{"formula": "CuAl2", "sg": "I4/mcm", "case": "Ti_Al center", "xc": "optB86b-vdW on r2SCAN geometries", "remark": "not checked against measurements", "solution energy (against bulk Ti and bulk Al) [eV]": -0.20}
{"formula": "TiSi2", "sg": "Fddd", "case": "Mg_Ti center", "xc": "RPBE on r2SCAN geometries", "remark": "not checked against measurements", "solution energy (against bulk Mg and bulk Ti) [eV]": 2.88}
{"formula": "Zr", "sg": "P63/mmc", "case": "W_Zr center", "xc": "PBEsol on r2SCAN geometries", "remark": "not checked against measurements", "solution energy (against bulk W) [eV]": 1.41}
{"formula": "an extra Ga atom in amorphous Si4O5N2", "case": "charge +3, Fermi level at mid-gap, mean over cells' lowest sites", "xc": "HSE06 on r2SCAN geometries", "remark": "not checked against measurements; a learned potential made the glass", "solution energy (against a free Ga atom) [eV]": 2.41}
{"formula": "TiAl", "sg": "P4/mmm", "case": "V_Al–B complex, B coordination: 8 Ti + 4 Al, vacancy E_f included, reference states: α-B (rhombohedral) and pure Al", "xc": "r²SCAN", "remark": "not checked against measurements; run without spin, though r2SCAN would give the crystal moments", "solution energy (without zero-point energy) [eV]": 1.78}
{"formula": "amorphous SiBCN with 8% H (modelled as Si28B24N54C8H10)", "case": "one HF molecule, at one cell's lowest site, centred 2.51 Å from the nearest atom of the undisturbed glass, closest contact H to N 1.53 Å", "xc": "PBE0-D3(BJ) on r2SCAN+rVV10 geometries", "remark": "not checked against measurements; the glass is a bond-switching model; for the intact gas, which may also react with the glass", "solution energy (from the free gas, negative if bound) [eV]": -0.82}
{"formula": "HfN", "sg": "Fm-3m", "case": "V_Hf–O complex, O with 3 Hf and 4 N neighbors, incl. Hf vacancy formation, μ_O from H2O with H2 as product, μ_Hf from pure Hf", "xc": "r²SCAN", "remark": "not checked against measurements; a site further from the vacancy may bind it more", "solution energy (without zero-point energy) [eV]": 2.90, "solution energy (with zero-point energy) [eV]": 2.71}
{"formula": "interstitially incorporated Cd in amorphous InGaZnO4", "case": "q = +2, E_F = E_g/2 above the VBM, average of the lowest-energy sites of all cells", "xc": "PBEsol on r2SCAN geometries", "remark": "not checked against measurements; a learned potential made the glass; the glass settled further in some cells", "solution energy (against bulk Cd) [eV]": -1.96, "solution energy (against a free Cd atom) [eV]": -3.16}
{"formula": "amorphous SiOCN with 11% H (modelled as Si40O40N18C10H14)", "case": "one CO2 molecule, at one cell's lowest site, centred 2.85 Å from the nearest atom of the undisturbed glass, closest contact O to H 2.18 Å", "xc": "rev-vdW-DF2 on r2SCAN+rVV10 geometries", "remark": "not checked against measurements; the glass is a bond-switching model; for the intact gas, which may also react with the glass", "solution energy (from the free gas, negative if bound) [eV]": -0.44}
{"formula": "MoSi2", "sg": "I4/mmm", "case": "Ag_Mo center, rich limits from the elemental reference phases or the onset of spontaneous vacancy formation, neglecting secondary compound phases", "xc": "PBEsol on r2SCAN geometries", "remark": "not checked against measurements; may not be converged with the cell's size", "solution energy (Mo-rich, Ag from bulk Ag) [eV]": 4.01, "solution energy (Si-rich, Ag from bulk Ag) [eV]": 2.21}
{"formula": "interstitial Ni atom in amorphous hydrogenated silicon nitride, a-SiN:H, containing 20 at.% H", "case": "q = +3, E_F = E_g/2 above the VBM, average of the lowest-energy sites of all cells", "xc": "r²SCAN", "remark": "not checked against measurements; the glass is a bond-switching model; charge or spin leaves the guest in some cells; the guest binds to a flaw of the glass in some cells", "solution energy (against bulk Ni) [eV]": 5.90, "solution energy (against a free Ni atom) [eV]": 1.31}
{"formula": "RuAl", "sg": "Pm-3m", "case": "V_Ru–Cl complex, 8 Al and 3 Ru around the Cl atom, energy to form the vacancy counted, Cl2 gas as the Cl source, removed Ru placed in a pure Ru reservoir", "xc": "PBEsol on rescaled r2SCAN geometries", "remark": "not checked against measurements", "solution energy (without zero-point energy) [eV]": 2.66, "solution energy (with zero-point energy from r2SCAN) [eV]": 2.67}
{"formula": "interstitially incorporated Sb in amorphous Al2O3", "case": "q = +3, E_F = E_g/2 above the VBM, average of the lowest-energy sites of all cells", "xc": "r²SCAN", "remark": "not checked against measurements; a learned potential made the glass", "solution energy (against bulk Sb) [eV]": 3.79, "solution energy (against a free Sb atom) [eV]": 1.25}
{"formula": "interstitially incorporated Ir in amorphous Zr41Si11N48", "case": "relaxed from the largest voids, site-averaged", "xc": "PBEsol on r2SCAN geometries", "remark": "not checked against measurements; a learned potential made the glass", "solution energy (against bulk Ir) [eV]": -0.13}
{"formula": "interstitially incorporated Na in amorphous MgAl2O4", "case": "q = +1, E_F = E_g/2 above the VBM, average of the lowest-energy sites of all cells", "xc": "r2SCAN+rVV10 on r2SCAN geometries", "remark": "not checked against measurements; a learned potential made the glass", "solution energy (against bulk Na) [eV]": -1.71, "solution energy (against a free Na atom) [eV]": -2.84}
{"formula": "TaC", "sg": "Fm-3m", "case": "interstitial Ru", "xc": "RPBE on r2SCAN geometries", "remark": "not checked against measurements", "solution energy (against bulk Ru) [eV]": 8.68}
{"formula": "TiC", "sg": "Fm-3m", "case": "interstitial Mg", "xc": "PBEsol on r2SCAN geometries", "remark": "not checked against measurements; it pushes an atom of C off its site", "solution energy (against bulk Mg) [eV]": 7.10}
{"formula": "NbAl3", "sg": "I4/mmm", "case": "interstitial O, most stable site, O next to 5 Al and 1 Nb, O taken from O2 gas", "xc": "r2SCAN+rVV10 on rescaled r2SCAN geometries", "remark": "not checked against measurements", "solution energy (without zero-point energy) [eV]": -1.68, "solution energy (with zero-point energy from r2SCAN) [eV]": -1.67}
{"formula": "HfB2", "sg": "P6/mmm", "case": "Ru_B center", "xc": "RPBE on r2SCAN geometries", "remark": "not checked against measurements; may not be converged with the cell's size", "solution energy (against bulk Ru and bulk B) [eV]": 5.80}
{"formula": "CoSi2", "sg": "Fm-3m", "case": "Ru_Co center", "xc": "PBEsol on r2SCAN geometries", "remark": "not checked against measurements", "solution energy (against bulk Ru and bulk Co) [eV]": 1.01}
{"formula": "WSi2", "sg": "I4/mmm", "case": "Pt_i center", "xc": "RPBE on r2SCAN geometries", "remark": "not checked against measurements; may not be converged with the cell's size", "solution energy (against bulk Pt) [eV]": 3.88}
{"formula": "NiAl", "sg": "Pm-3m", "case": "V_Al–Ar complex, Ar with 8 Ni and 6 Al neighbors, including vacancy formation, chemical potentials from gaseous Ar and pure Al", "xc": "r2SCAN+rVV10 on rescaled r2SCAN geometries", "remark": "not checked against measurements", "solution energy (without zero-point energy) [eV]": 8.45, "solution energy (with zero-point energy from r2SCAN) [eV]": 8.48}
{"formula": "TiAl3", "sg": "I4/mmm", "case": "V_Al–H complex, most favorable of the nonequivalent Al sites, H surrounded by 2 Ti and 2 Al, counting the cost of creating the vacancy, chemical potentials of H from gaseous H2 and of Al from its elemental phase", "xc": "r2SCAN+rVV10 on rescaled r2SCAN geometries", "remark": "not checked against measurements", "solution energy (without zero-point energy) [eV]": 2.19, "solution energy (with zero-point energy from r2SCAN) [eV]": 2.20}
{"formula": "an extra Re atom in amorphous Ta2N", "case": "relaxed from the largest voids, mean over sites", "xc": "RPBE on r2SCAN geometries", "remark": "not checked against measurements; a learned potential made the glass", "solution energy (against bulk Re) [eV]": 0.64}
{"formula": "interstitial Na impurity in hydrogenated silicon carbonitride dielectric (amorphous SiCN:H, [H] = 21 at.%)", "case": "q = +1, E_F = E_g/2 above the VBM, average of the lowest-energy sites of all cells", "xc": "HSE06 on r2SCAN geometries", "remark": "not checked against measurements; the glass is a bond-switching model; the guest binds to a flaw of the glass in some cells; the glass settled further in some cells", "solution energy (against a free Na atom) [eV]": -1.67}
{"formula": "an extra Sc atom in amorphous Al2O3", "case": "charge 0, mean over cells' lowest sites", "xc": "DD-PBE0 on r2SCAN geometries", "remark": "not checked against measurements; a learned potential made the glass; charge or spin leaves the guest in some cells; an electronic state is unsure; the glass settled further in some cells", "solution energy (against a free Sc atom) [eV]": -2.53}
{"formula": "an extra Co atom in amorphous Si3N4", "case": "charge -1, Fermi level at mid-gap, mean over cells' lowest sites", "xc": "PBEsol on r2SCAN geometries", "remark": "not checked against measurements; a learned potential made the glass; the guest binds to a flaw of the glass in some cells; this method may prefer other sites", "solution energy (against bulk Co) [eV]": 2.10, "solution energy (against a free Co atom) [eV]": -3.72}
{"formula": "NiSi", "sg": "Pnma", "case": "Ti on Si's site, rich limits set by the pure elements or spontaneous vacancies, ignoring other compounds", "xc": "PBEsol on r2SCAN geometries", "remark": "not checked against measurements", "solution energy (Ni-rich, Ti from bulk Ti) [eV]": -0.43, "solution energy (Si-rich, Ti from bulk Ti) [eV]": 0.75}
{"formula": "Mo2C", "sg": "Pbcn", "case": "Cu_Mo center, rich limits from the elemental reference phases or the onset of spontaneous vacancy formation, neglecting secondary compound phases", "xc": "RPBE on r2SCAN geometries", "remark": "not checked against measurements", "solution energy (Mo-rich, Cu from bulk Cu) [eV]": 1.68, "solution energy (C-rich, Cu from bulk Cu) [eV]": 1.40}
{"formula": "amorphous Si-O-C network in which 9% of the atoms are C and none are H (model stoichiometry Si42C10O64)", "case": "one Xe atom, most stable site in a single supercell, center 3.43 Å from the nearest unperturbed host atom, shortest guest–host distance d(Xe–O) = 3.47 Å", "xc": "r2SCAN on r2SCAN+rVV10 geometries", "remark": "not checked against measurements; the glass is a bond-switching model", "solution energy (from the free gas, negative if bound) [eV]": -0.05}
{"formula": "a-Ta2O5", "case": "one H2 molecule, most stable site in a single supercell, center 2.66 Å from the nearest unperturbed host atom, shortest guest–host distance d(H–O) = 2.41 Å", "xc": "r2SCAN on r2SCAN+rVV10 geometries", "remark": "not checked against measurements; a learned potential made the glass", "solution energy (from the free gas, negative if bound) [eV]": -0.02}
{"formula": "an extra Sn atom in amorphous Al2O3", "case": "charge 0, mean over cells' lowest sites", "xc": "r2SCAN+rVV10 on r2SCAN geometries", "remark": "not checked against measurements; a learned potential made the glass", "solution energy (against bulk Sn) [eV]": 2.91, "solution energy (against a free Sn atom) [eV]": -0.48}